Computed values

At the PET-OMat-S (machine-learned potential) level, BiAs (space group R3m) shows an average volume per atom of 28.9 Å³/atom.
According to DFT-r2SCAN, Y2In3N5 (space group Immm) (remark: doubtful) has a hole conductivity effective mass (directional harmonic mean) of 0.499 mₑ.
According to SevenNet-0 (machine-learned potential), SnSi₂O₆ (space group C222) has an average volume per atom of 16.6 Å³/atom.
According to SevenNet-0+D3(BJ) (machine-learned potential), GaAlAsSb (space group Pmm2) (-3% (001) biaxial strain, out-of-plane dimension fixed) has a lowest ω_opt(Γ) (< 0 if imaginary) of 68.88 cm^-1.